Calculated properties

monoclinic arsenic(III) telluride, cadmium substituting for arsenic, 4i Wyckoff site, 6 Te neighbours, mean distance 2.87 Å; r²SCAN+rVV10; cadmium Bader net charge at a total defect charge of -1 0.62 e
reactant adduct in the vapor-phase ligand-exchange step TaH(CH$_3$O)$_4$ + BH$_3$ → TaH$_2$(CH$_3$O)$_3$ + BH$_2$OCH$_3$, spin singlet; ωB97X-D3(BJ); ΔS(298 K, 1 bar) relative to separated reactants -161.9 J/(mol K); length of the additional Ta-B bond between the two reactants 2.50 Å; order of the additional tantalum-boron bond between the two reacting species from Mayer analysis 0.40; length of the additional H-B bond between the two reactants 1.27 Å; order of the additional hydrogen-boron bond between the two reacting species from Mayer analysis 0.64; q$_{Hirshfeld}$ (first reactant fragment) 0.29 e
NiAl [Pm-3m], randomly placed Ti atoms on Al sites, 2.8 per 100 lattice sites, or 6% of the Al sites, atoms at rest, averaged over directions; r²SCAN + Kubo-Greenwood on PBEsol geometries; residual resistivity ρ$_0$ 19.2 micro-ohm cm; ratio of residual resistivity ρ$_0$ to defect content 6.8 μΩ cm per % of sites
cubic PtAl$_2$ (platinum dialuminide) [#225], interstitial iodine atom, I kicks out one Pt and occupies its site, I2 partial pressure of 1 bar, neglecting compound formation; r²SCAN+rVV10 on rescaled r²SCAN geometries (remark: not checked against measurements; the lowest interstitial has a host atom off its site, which may take a high barrier to reach; in the undisturbed crystal it would dissolve less, bind to vacancies much more strongly and perhaps move faster); base-10 logarithm of the solid solubility of iodine at 100 °C in atoms per matrix atom -32.1; base-10 logarithm of the solid solubility of iodine at 400 °C in atoms per matrix atom -19.6; base-10 logarithm of the solid solubility of iodine at 800 °C in atoms per matrix atom -13.8
fluorinated α-Al2O3(0001), with 10.2 F per nm², reaction AlCl* + 2 F* → Al vacancy + AlF2Cl(g) at a top Al atom (originally bonded to 3 F and 3 O), in a rebuilt form of the surface, 1.37 nm² cell; r²SCAN+rVV10 (remark: not checked against measurements; the surface has many rebuilt forms, and lower ones may exist); E$_{des}$ of the etch product 4.99 eV
gas-phase ion-pair formation e⁻ + Te(NH2)(NEt2) → Te(NEt2)⁺ + NH2⁻ + e⁻; CCSD(T)//ωB97X-D3(BJ) (remark: not checked against measurements; a ground state's spin is unsure); 0 K thermochemical threshold energy 8.68 eV
the reaction Al(CH3)2Cl* → Al(CH3)Cl* + CH3* on Al-terminated RuAl(100) precovered with 13.0 F per nm², 1.07 nm² cell; r²SCAN+rVV10//rev-vdW-DF2 (remark: the same calculation in rev-vdW-DF2 missed its lab check on clean surfaces' barriers; the surface itself rearranges; the layer rearranges into a higher form than its reference, and a lower one may exist; an adsorbed state may be short-lived; the barrier may be too high, as the path starts above the reactants' lowest state); reaction barrier measured from the adsorbed reactant 0.91 eV
initially clean Ir(100) after adsorption of 13.6 Br atoms per nm², removal of one surface atom as IrBr3(g), 1.18 nm² surface cell; RPBE//r²SCAN+rVV10 (remark: not checked against measurements; a rebuilt layer, which a real surface needn't reach; an upper bound); energy of removal at the most favourable site found, using surface ligands where any are needed 0.55 eV